Calculated properties

formula	system	functional	E_vac − E_F [eV]
Fe (iron)	slab model of the (001) surface, ≈9 Å thick, Fe → Co substitution at the outermost Fe sites	PBEsol	4.09